Calculated properties

vdW-DF-cx predicts that VCr3 (space group Fm-3m) has a calculated E_g of 0.00 eV. HSE06 gives scheelite-type barium tungstate (space group I41/a) (-1% biaxial strain in the (001) plane) a calculated E_g of 6.35 eV. TASK gives RbRhSe2 (space group R3m) a calculated E_g of 1.35 eV. PBEsol gives KNaNb2O6 (space group R3m) a calculated E_g of 2.22 eV. r2SCAN predicts that Cs2NaInBr5Cl (space group I4mm) has a calculated E_g of 2.59 eV. HSE06 gives Sr2AgZn (space group P4/mmm) a calculated E_g of 0.00 eV. rSCAN gives Cd1 Cu2 Pb1 S1 Te3 (space group Cm) a calculated E_g of 0.00 eV. HSE06 gives As2 Ba1 Cu2 Sr1 (space group P-3m1) (remark: doubtful) a calculated E_g of 0.42 eV. DD-r²SCANH gives Ca1 H1 P1 Zn1 (space group R-3m) a calculated E_g of 1.57 eV. HSEsol predicts that MoPt2-type VPt2 (space group Immm) (-1.5% biaxial strain in the (010) plane) has a calculated E_g of 0.00 eV. HSE06 gives O4 Si1 W1 (space group I41md) a calculated E_g of 1.86 eV. HSE06 predicts that In5GaAs3PSb2 (space group P1) (-2.4% biaxial strain in the (010) plane) has a calculated E_g of 0.38 eV. evGW0@r²SCAN predicts that Ag2Se (space group Cmcm) has a calculated E_g of 1.18 eV. Experiment gives Ag2Se (phase not stated) a band gap of 0.15 eV (298 K, direct). r²SCANh predicts that O6 Se2 Sn1 (space group P21/c) has a calculated E_g of 4.81 eV. AM05 gives Cu1 Ge2 P3 (space group Imm2) (on the lattice of CuSi2P3) a calculated E_g of 0.00 eV. Experiment gives unstrained Cu1 Ge2 P3 (phase not stated) a band gap of 0.9 eV (298 K). r2SCAN predicts that Al2 Cu1 Ga1 La1 (space group I4mm) (-3% biaxial strain in the (001) plane) has a calculated E_g of 0.00 eV.